Simulation summary

a-SiO2 slab with 4.1 surface OH per nm², tetrakis(dimethylamido)hafnium adsorbed on a full inhibitor layer of tris(dimethylamino)(methyl)silane (bound by SiMe(NMe2)3 + H* → SiC5H15N2* + C2H7N; 1.4 per nm²), cell footprint 1.45 nm², gas pressure set to 10 Pa by transition-state theory on r2SCAN+rVV10 (remark: not checked against measurements; one patch of a glass that a learned potential made; the slab has a lower form; with estimated vibrations) -> log10 of the equilibrium fractional coverage by the intact molecule, ignoring reactions (250 °C) -7.0
a-Al2O3 slab with 7.2 surface OH per nm², MoO2Cl2 adsorbed on a full inhibitor layer of isopropanol (bound by iPrOH + OH* → C3H7O* + H2O; 3.6 per nm²), less one molecule per cell,, cell footprint 1.11 nm², gas pressure set to 10 Pa by transition-state theory on optB88-vdW//r2SCAN+rVV10 (remark: not checked against measurements; one patch of a glass that a learned potential made; the slab has a lower form; with estimated vibrations) -> log10 of the equilibrium fractional coverage by the intact molecule, ignoring reactions (400 °C) -4.5